Q: What does SG4 give for a neutral indium antisite on the silicon site in CdIn2SiAs4 (I-42m) (32-atom simulation cell, with respect to the elemental phases) (remark: doubtful: it includes the strain energy of another functional's geometry)?
A: The ΔE_f is 0.6 eV.

Q: What does PBEsol give for a neutral fluorine vacancy (site 1 of 3) in InCrGaF6 (C2) (27-atom simulation cell, with respect to the elemental phases)?
A: The ΔE_f is 3.7 eV.

Q: What does PBEsol give for a neutral rhodium vacancy in Ta3V3Rh2 (R32) (32-atom simulation cell, with respect to the elemental phases)?
A: The ΔE_f is 4.9 eV.

Task: estimate the vdW-DF-cx result for a neutral palladium vacancy (5-fold site) in Sr2Pd3AgBi4 (P-4m2) (30-atom simulation cell, with respect to the elemental phases) (remark: doubtful: it includes the strain energy of another functional's geometry).
Answer: ΔE_f 0.4 eV